Computed values

[HISS] As dangling bond (backed by one As, one Ga and one In) with added F near the interface of Al2O3 on As-terminated In0.5Ga0.5As(001), 0.9 Å into the In0.5Ga0.5As from interface 1, the upper As-terminated (001) face of In0.5Ga0.5As against Al2O3 (remark: one site in one model; shallow levels aren't counted; a lower structure may be missing; the passivant doesn't stay bonded at the defect; the defect moves or rebonds away from this site): stable charge with the Fermi level at the VBM of In0.5Ga0.5As = -1 e, stable charge with the Fermi level at the CBM of In0.5Ga0.5As = -2 e